1. the gas-phase insertion HfCl4 + SiCl2 → Hf(SiCl3)Cl3: ωB97X-D3(BJ) (remark: the bond is only partly broken in the product) entropy of reaction at 298 K and 1 bar -157.0 J/(mol K), ΔZPVE from reactants to products 5.1 kJ/mol
2. amorphous InGaZnO4 surface at a coverage of 6.9 OH per nm², Cl atom (in ClHSi; bonded to Si; accepting an H bond from O) of the adsorbed product of the step O-H* + O-SiHCl2* → (O)2SiHCl* + HCl (earlier: SiHCl3 binds at O-H and loses Cl as HCl), coverage 0.86 per nm²: r2SCAN+rVV10 (remark: one small patch, and a learned potential made the glass; the surface is metastable, as it has a lower form; the product may have lower forms) Cl-Si bond distance 2.12 Å, H···A distance as acceptor A in O–H···A 2.46 Å, height relative to the topmost heavy atom of the surface before adsorption -0.4 Å
3. a-HfO2 with a surface OH coverage of 6.7 per nm², tetrakis(dimethylamido)hafnium adsorbed on a full inhibitor layer of 2,2,6,6-tetramethyl-3,5-heptanedione (enol) (bound by Hthd + OH* → C11H19O2* + H2O; 1.7 per nm²), 1.19 nm² cell: r2SCAN+rVV10 (remark: not checked against measurements; one patch of a glass that a learned potential made) adsorption energy for molecular (undissociated) adsorption, negative if favourable -0.65 eV
4. Si at the coincidence interface of Rh(111) with Si-terminated 3C-SiC(111), most stable site, one solute atom per 0.75 nm², matched at 4:3 surface cells, rotated by 30°, SiC strained by 0.7% and 0.7%: r²SCAN (remark: an idealized interface, with no sites tried inside the SiC) shortest Si-Rh distance from the solute 2.47 Å, shortest Si-C distance from the solute 3.14 Å, shortest Si–Si interatomic distance involving the solute 3.15 Å, Bader charge on the Si solute atom 0.76 e, Hirshfeld-partitioned magnetic moment of solute Si 0.00 μ_B, site volume of the Si solute from Voronoi tessellation 13.7 Å^3
5. Si(110), with one H on each top Si atom, etch step I(g) → I (on its neighbour Si), with the surface's Si-Si parted (the first reaction of I• near the Si-Si chain bond of (*Si)(*SiH)2SiI), 1.25 nm² cell: HSE06-D3(BJ)//r2SCAN+rVV10 with a ωB97M-V cluster correction (remark: r2SCAN+rVV10 missed its lab check on barriers; a barrierless path may exist; another bond may react more easily; semilocal DFT tends to lower or remove radicals' barriers; without the halogen atom's spin-orbit coupling) ΔETS (relative to the separated reactants) 0.03 eV
6. gaseous CF2ICF2I, name: tetrafluoro-1,2-diiodoethane: ωB97X-D3(BJ) ZPVE 0.646 eV, ω_min (harmonic) 52 cm-1, harmonic wavenumber of the highest-frequency mode 1269 cm-1
7. gaseous O3, 10 Pa in 100 Pa of N2: unimolecular rate theory on ωB97M(2)//PBE0-D3(BJ) (remark: the same calculation in ωB97M-V missed its lab check on main-group rates) log10 of an upper bound on the summed rates of all one-step unimolecular decomposition channels in s⁻¹ at 100 °C -1.8, log10 of an upper bound on the summed rates of all one-step unimolecular decomposition channels in s⁻¹ at 200 °C 0.3, log10 of an upper bound on the summed rates of all one-step unimolecular decomposition channels in s⁻¹ at 300 °C 1.6, log10 of an upper bound on the summed rates of all one-step unimolecular decomposition channels in s⁻¹ at 400 °C 2.5, lower bound on decomposition temperature T_dec, defined by a total one-step unimolecular rate of 0.01 s⁻¹ 90 °C
8. attack of OH⁻ in water that cleaves the Ga–N bond of [Ga(OH)3–NH2]⁻ (an anionic cluster modeling GaN in an alkaline environment), 3 further explicit waters, etchant at 1 mol/L, hydrolysis: LC-ωPBE-D3(BJ)/SMD//B3LYP-D4 (remark: this method missed its lab check; continuum solvation is poor at so high a charge; includes the metal's uptake of water; the metal may hold too few waters) relative Gibbs energy of the pre-reactive complex (25 °C, separated reactants as zero) 15.4 kJ/mol, ΔGTS relative to the free reactants for Ga–N bond scission at 25 °C 23.3 kJ/mol, relative free energy of the product complex (PC) at 25 °C, with the sum of the isolated reactants set to zero 4.8 kJ/mol
9. monoclinic ZrO2, substitutional carbon on the oxygen site (C_O), charge +2, spin 1, on the O site with 3 Zr at a mean 2.09 Å, about C1 symmetry, nucleus: O with 4 Zr at 2.15 to 2.28 Å, 2.67 Å from the atom with the most spin: PBEsol on HSE06 geometries (remark: this charge is never the stable one; the ground state is unsure) a_iso(¹⁷O) -5.61 MHz, ¹⁷O axial hyperfine parameter b with A∥ = a + 2b -2.38 MHz, electric quadrupole interaction constant eQV_zz/h of O-17 -0.51 MHz, net unpaired spin inside the atomic Voronoi polyhedron 0.043 electrons
10. an O vacancy holding two H in amorphous In-Zn oxide (In:Zn = 1:1), mean over sites: HSE (remark: a learned potential made the glass; not checked against measurements; a larger cell would probably lower r2SCAN's barrier at most sites) minimum elementary-step reaction barrier from two metal-coordinated H to H2 (defect charge 0) 1.24 eV, lowest single-hop activation energy Ea for hydroxyl formation by one of two metal-bound H, the other staying on a metal (charge 0) 1.04 eV
11. ZnS [F-43m], perfect 60° dislocation, Burgers vector 1/2⟨110⟩, line along ⟨110⟩, glide plane (111), core structure: glide set, with a 5/7 ring and a single period, dipole array with cores 19 Å apart: dielectric-dependent r2SCAN hybrid on r2SCAN geometries (remark: the same calculation in r2SCAN missed its lab check; depends a little on where the elastic correction puts the line; the structures' cores lie at unlike spacings) mean dislocation core energy difference from the lowest r2SCAN structure, averaged over S and Zn cores 0.110 eV/Å
12. bare copper(111), tricarbonyl(2,3-dimethylbutadiene)ruthenium adsorbed on a full inhibitor layer of butanethiol (bound by BuSH → C4H9S* + ½ H2; 6.1 per nm²), less one molecule per cell,, 1.48 nm² cell: optB88-vdW//r2SCAN+rVV10 (remark: not checked against measurements) adsorption energy for molecular (undissociated) adsorption, negative if favourable -0.81 eV
13. amorphous mixed oxide of indium, gallium and zinc in the atomic proportions 3:2:1, O atom (bonded to 3 In and 1 Ga; 3.71 Å from the defect) at an O vacancy holding one H (charge -1; as H on metal; the missing O was bonded to 2 In and 2 Ga; nearest metals In at 2.0 Å, In at 2.3 Å, Ga at 2.3 Å, Ga at 2.3 Å and In at 2.9 Å): r²SCAN (remark: not checked against measurements; a learned potential made the glass; it may ionize in a larger cell; metals trap two of the electrons, and in HSE06 such forms are almost never as stable as charge +1; without the cell's charged background, about 0.2 eV higher per unit of positive charge; with the core hole its sign may differ) O 1s binding energy shift without final-state effects, relative to the O average in the defect-free film 0.06 eV, ΔEB(O 1s, initial state) with respect to the same site in the defect-free cell -0.24 eV
14. clean NiSi(010) (Pnma setting, b the shortest axis), etch step CH3F(g) → CH3 (on 2 Ni) + F (on 1 Si) (CH3F breaking its C-F bond), 1.13 nm² cell: RPBE//r2SCAN+rVV10 (remark: not checked against measurements; the surface is metastable, as it has a lower form) E_ads before reaction (negative = bound) 0.14 eV, ΔE_rxn (separated reactants → product) -1.34 eV
15. Ni_1 on clean GaN(10-10): GGA-PBEsol (remark: the same calculation in r2SCAN+rVV10 missed its lab check on metal adatoms; functionals disagree on its spin) ΔE_ads from the free atom (negative = exothermic) -3.270 eV
16. bare W(110), F atom (in F5W; bonded to W) of the adsorbed product of the step WF6 → WF5* + F*, coverage 0.88 per nm²: r2SCAN on r2SCAN+rVV10 geometries (remark: the product may have lower forms) Q_Bader of F (ground state) -0.64 e, atoms-in-molecules (AIM) charge on F with the core vacancy present and its charge counted 0.02 e, extra electrons in the adsorbate's Bader volumes with the core hole relative to the ground state (overestimate of charge transfer) 0.88